Calculated properties

Nb4MnC2S4 (P2/m), +1% uniaxial strain along [100] | PBEsol | maximum first-shell bond length around carbon 2.232 angstrom | average lateral strain -0.218 %
InSn (Cmme, No. 67) | r2SCAN | DOS near EF (about ±0.2 eV) 0.454 states/eV per atom | mean Fermi velocity ⟨vF⟩ 10.74 10⁵ m/s
PdRuSi (P-62m, No. 189), (0001) biaxial strain, ε = +2% | PBEsol | volume 13.8 Å³ per atom
Al3PAsSb (P3m1), -3% biaxial strain in the (0001) plane | r2SCAN | a-axis length 3.958 angstrom | c 10.19 angstrom | crystallographic density Dx 3.708 g/cm³ | ⟨dNN⟩ 2.430 angstrom | shortest bond length from Al to its first coordination sphere 2.373 angstrom | maximum first-shell bond length around aluminum 2.651 angstrom